First-principles data

ZrNi6P4 in P-6m2, no. 187 was studied in r2SCAN, where its basal-plane ρe-ph at 300 K equals 93.72 μΩ cm, its ρph(300 K) along c equals 54.96 μΩ cm, its electron-phonon coupling constant λ equals 0.475 and its electron mean free path at 300 K equals 2.641 nm.
PdAgN2 in P63/mmc was studied in PBEsol (remark: doubtful), where its basal-plane ρe-ph at 300 K equals 129.8 μΩ cm, its ρph(300 K) along c equals 119.8 μΩ cm, its electron-phonon coupling constant λ equals 1.250 and its electron mean free path at 300 K equals 0.951 nm.